Simulation summary

1. cubic diindium trioxide, Ga_{In}–Mg_{In} complex, charge 0, spin 1/2, on the In site with 6 O at a mean 2.18 Å and the In site with 6 O at a mean 2.19 Å, about C1 symmetry, nucleus: In with 6 O at 2.11 to 2.33 Å, 2.33 Å from the atom with the most spin: DD-PBE0 on HSE06 geometries (remark: a lower, rearranged state exists; the isotropic part lacks core polarization) ¹¹⁵In isotropic hyperfine constant -51.1 MHz, ¹¹⁵In dipolar hyperfine coupling T (A∥ = A_iso + 2T) -2.45 MHz